First-principles data

According to DFT-r2SCAN, the (110) facet of Au5Zn2Al2 in C2/m (8.2 Å slab) has a γ_surf of 0.95 J/m². According to DFT-HSE06, the (100) facet of NbNiGe in Pnma (9.4 Å slab) (remark: doubtful: it includes the strain energy of another functional's geometry) has a γ_surf of 2.88 J/m². At the MACE-MPA-0 (machine-learned potential) level, the (100) surface of InNiO3 in Pnma (10.6 Å film) shows a γ_surf of 1.36 J/m². According to HSE12s, the (110) facet of Ta4Rh5In in P4/mmm (8.1 Å slab) (remark: doubtful: it includes the strain energy of another functional's geometry) has a γ_surf of 2.50 J/m².